Formula  Symmetry  Case  Method  Remark  Result
gold dioxide (AuO₂)  Fmmm  biaxial ε_∥ = +3%, (001) plane  optB88-vdW  -  density of states within about 0.2 eV of the Fermi level 0.866 states/eV per atom; mean Fermi velocity 2.390 10⁵ m/s
KRbSn2O3  R-3m  -  HSE06@PBE  -  calculated band gap 1.5 eV
scandium orthoaluminate (ScAlO₃)  Pm-3m  -  r2SCAN  -  energy of formation -3.2 eV/atom
YScAlN3  P3m1  +1.5% biaxial strain in the (0001) plane, other dimensions held  MACE-MPA-0 (machine-learned potential)  -  energy relative to the unstrained cell 7.262 meV/atom; mean in-plane stress, positive in tension 6.542 GPa
CdCaO2  P-4m2  -  PBE  -  mean electron mass 0.32 m_e
ScBi₂TiO₆  R3  -  r2SCAN+rVV10  -  density of states within about 0.2 eV of the Fermi level 0.212 states/eV per atom
PdIr  R-3m  -  revPBE  -  density of states within about 0.2 eV of the Fermi level 1.213 states/eV per atom; mean Fermi velocity 4.090 10⁵ m/s
Cd2Bi2Se5  P-3m1  -  r2SCAN+rVV10  -  mean electron mass 0.13 m_e
Ge3Si3N8  C2  -3% biaxial strain in the (100) plane, other dimensions held  PBE  -  mean electron mass 0.68 m_e
CaSrHf2O6  Amm2  -  PBE  -  lowest optical phonon at the zone centre (negative if imaginary) -79.85 cm⁻¹
TiIrO₄  Pmmm  -  PBE  -  energy of formation -1.9 eV/atom
Tl₄TiSnF₁₂  P-3m1  -  LDA  doubtful  mean electron mass 5.89 m_e